crystal	space group	system	method	remark	result
Ba2Cu3O5(100) surface	Cmmm	4.0 Å film	r²SCAN	-	electronic density of states near the Fermi level (within about 0.2 eV) 0.478 states/eV per atom
HfAuCuZn	F-43m	-	LDA	-	electronic density of states near the Fermi level (within about 0.2 eV) 0.357 states/eV per atom; mean Fermi speed 5.934 10⁵ m/s
Ru3GaAl2	Cmmm	-	PBEsol	-	electronic density of states near the Fermi level (within about 0.2 eV) 0.803 states/eV per atom; polycrystalline shear modulus in the Voigt-Reuss-Hill approximation 113.0 GPa; isotropic Young's modulus in the Voigt–Reuss–Hill (VRH) scheme 290.2 GPa; Poisson's ratio (Voigt–Reuss–Hill average) 0.284; longitudinal wave velocity of the polycrystalline aggregate 6.474 km s⁻¹; transverse elastic wave velocity in the polycrystal 3.558 km s⁻¹
Ta5Mo(010) surface	Cmmm	6.9 Å film	r²SCAN	-	electronic density of states near the Fermi level (within about 0.2 eV) 1.189 states/eV per atom
Mn5Fe	Cmmm	-	PBEsol	doubtful	electronic density of states near the Fermi level (within about 0.2 eV) 1.169 states/eV per atom; spin polarisation in the vicinity of the Fermi level -5.36 %; polycrystalline shear modulus in the Voigt-Reuss-Hill approximation 128.2 GPa; isotropic Young's modulus in the Voigt–Reuss–Hill (VRH) scheme 316.9 GPa; maximum site-projected spin moment 1.503 μ_B; Poisson's ratio (Voigt–Reuss–Hill average) 0.236
NbW2Ge2Si4	I4mm	-	PBEsol	-	electronic density of states near the Fermi level (within about 0.2 eV) 0.231 states/eV per atom; polycrystalline shear modulus in the Voigt-Reuss-Hill approximation 165.2 GPa; isotropic Young's modulus in the Voigt–Reuss–Hill (VRH) scheme 389.4 GPa; elastic stiffness constant C11 346.1 GPa; elastic stiffness constant C12 144.5 GPa; elastic stiffness constant C13 96.88 GPa
ordered ZrIn0.5Al0.5(100) surface	I-4m2	6.2 Å film	HSE06	-	electronic density of states near the Fermi level (within about 0.2 eV) 0.794 states/eV per atom
Fe5Pt4Pd(110) surface	P4/mmm	3.8 Å film	PBEsol	-	electronic density of states near the Fermi level (within about 0.2 eV) 0.968 states/eV per atom; maximum site-projected spin moment 3.127 μ_B
FeIrGa(10-10) surface	P-62m	4.1 Å film	optPBE-vdW	-	electronic density of states near the Fermi level (within about 0.2 eV) 1.063 states/eV per atom; spin polarisation in the vicinity of the Fermi level -31.84 %; maximum site-projected spin moment 2.751 μ_B
Ag3Sn	Imm2	-	LDA	-	electronic density of states near the Fermi level (within about 0.2 eV) 0.301 states/eV per atom; mean Fermi speed 9.859 10⁵ m/s
Au4Ag5In(100) surface	C2/m	14.5 Å film	WC	-	electronic density of states near the Fermi level (within about 0.2 eV) 0.286 states/eV per atom
BaRuIrAs2(100) surface	I-4m2	4.1 Å film	HISS	-	electronic density of states near the Fermi level (within about 0.2 eV) 0.330 states/eV per atom
BaSi2	C2/m	(010) surface, 10.4 Å film	MS1	-	electronic density of states near the Fermi level (within about 0.2 eV) 0.247 states/eV per atom
GaGe2Bi(110) surface	I-42d	4.2 Å film	r²SCAN	-	electronic density of states near the Fermi level (within about 0.2 eV) 0.261 states/eV per atom
Ba4AuAg2(110) surface	C2/m	13.8 Å film	HSEsol	-	electronic density of states near the Fermi level (within about 0.2 eV) 0.664 states/eV per atom
δ-Pd2Al3	P-3m1	(10-10) surface, 7.3 Å film	v2-sregTM	-	electronic density of states near the Fermi level (within about 0.2 eV) 0.343 states/eV per atom